DFT results

Calculations on NaBiSe₂ (R3̄m) with HSE yield a theoretical Eg^dir of 1.83 eV.
Calculations on LuTiTaO₆ (P2₁/c) with HSE yield a theoretical Eg^dir of 5.33 eV, a ρ of 8.00 g cm⁻³ and an energy relative to the most stable decomposition products of 5 meV/atom.
With HSE, we obtain for NbOF (P6₃mc) a theoretical Eg^dir of 1.91 eV.
Calculations on ordered Mg₀.₅Hg₀.₅SnAs₂ (I4̄) with HSE yield a theoretical Eg^dir of 0.46 eV and a theoretical fundamental gap including spin–orbit effects of 0.34 eV.